Computed values

Nb8N (space group P42/mnm), S substituting for N, 1 in 4 | hybrid DFT (HSE06) | electronic density of states near the Fermi level (within about 0.4 eV) 0.645 states/eV per atom
BeCd$_{3}$Te$_{4}$ (space group I$\bar{4}$2m) | hybrid DFT (HSE06) | computed band gap E$_{g}$ 2.0 eV
(110)-oriented TiV$_{2}$Ir surface (space group Ama2), thickness t = 9.8 Å | DFT (r2SCAN) | average nearest-neighbour interatomic distance 2.433 angstrom | film thickness measured between the outermost atomic centers 8.898 angstrom | minimum interatomic distance 2.298 angstrom
Ga$_{2}$AlPAs$_{2}$ (space group Imm2) | hybrid DFT (HSE06) | computed smallest direct gap 2.223 eV
NaLi$_{2}$Ca$_{6}$N$_{3}$Se$_{3}$ (space group C2/m) | DD-RSH-CAM | computed band gap E$_{g}$ 2.1 eV
Y$_{2}$Rh$_{2}$In (space group Immm) | DFT (r2SCAN) | ΔH$_{f}$ -0.9 eV per atom
Pb2PdCl6 (space group P21/c) | DFT (r2SCAN) | volume 26 Å³/atom
Nb$_{3}$MoRu$_{2}$, (010) film, approx. thickness: 13 Å, orientation: {110} (parent cubic basis), substitution: Ir for outermost Ru | HISS | electronic density of states near the Fermi level (within about 0.2 eV) 0.332 states/eV per atom
TaNbMo2C4 (space group Cm) | optB88-vdW | electronic density of states near the Fermi level (within about 0.4 eV) 0.536 states/eV per atom
Y$_{2}$PtIn, (110) film, roughly 10 angstroms thick, using the ordered phase's crystallographic axes, outermost indium atoms replaced by cadmium | DFT (PBEsol) | average nearest-neighbour interatomic distance 2.920 angstrom | distance between the outermost atomic planes 7.554 angstrom | distance from a substituent to the closest unsubstituted atom of the slab 3.164 angstrom
(110)-oriented Zr$_{3}$Ag$_{5}$ surface (space group P4/mmm), thickness t = 7.1 Å | HISS | electronic density of states near the Fermi level (within about 0.2 eV) 0.419 states/eV per atom
LaMnSbO6 (space group P312), (11-20) surface, 10.2 Å film | SevenNet-l3i5 (machine-learned potential) | surface energy σ 1.0 J m⁻²
Sc$_{5}$Ir$_{6}$Sn (space group C2/m), Nb replacing Sc (site 2 of 3), substituted fraction x = 1/10 | DFT (r2SCAN) | unit-cell parameter a 8.174 angstrom | lattice parameter b 13.17 angstrom | unit cell dimension c 4.395 angstrom | average distance from the impurity site to the 14 nearest atoms 2.953 angstrom | change in cell volume per atom 0.145 %
BaCuTeO6 (space group P312) | SevenNet-0 (machine-learned potential) | lowest q = 0 optical phonon frequency ν$_{opt}$ (minus sign if imaginary) 85.15 1/cm
Hf5MoN6 (space group P-62m), (10-10) surface, 13.8 Å film | DFT (r2SCAN) | average nearest-neighbour interatomic distance 2.183 angstrom | film thickness measured between the outermost atomic centers 12.24 angstrom | minimum interatomic distance 2.047 angstrom
YIrAl$_{4}$Si$_{2}$ (space group P4/mmm), Fe replacing Al, substituted fraction x = 1/16 | hybrid DFT (HSE06) (remark: doubtful: it includes the strain energy of another functional's geometry) | energy of substitution 0.2 eV